Computed values

polar Pca2₁ phase of Hf0.5Zr0.5O2 with 3.12 cat.% Si and 3.12 cat.% Ce, stress-free, one quasi-random Hf15Zr15SiCeO64 cell | r²SCAN+rVV10 | average transverse effective charge Z*T of Si 4.09 e | average transverse effective charge Z*T of Hf 5.25 e | average transverse effective charge Z*T of Zr 5.34 e | average transverse effective charge Z*T of Ce 5.51 e | average transverse effective charge Z*T of O -2.63 e